{"compound": "SrZnOTe", "space_group": "P6_3mc, hexagonal", "system": "ε_biax = +1.5% in the (10-10) plane, all other strains zero", "method": "r²SCAN", "total (electronic + ionic) dielectric constant": 11.5}
{"compound": "InAlS3", "space_group": "C2/m, monoclinic", "method": "r²SCAN+D3(BJ)", "volume [Å³ per atom]": 23.1}
{"compound": "Sr2AlTaO6", "space_group": "I4/m, tetragonal", "method": "r²SCAN", "CBM effective mass [mₑ]": 0.85}
{"compound": "PbZnHg2S4", "space_group": "I-42m, tetragonal", "method": "PET-MAD-S 1.6 (machine-learned potential)", "Γ-point frequency of the computational cell's topmost phonon branch [cm^-1]": 301.4, "mixing enthalpy with respect to I-42m PbHg3S4 and I-42m PbZn3S4 [meV per atom]": -16.23}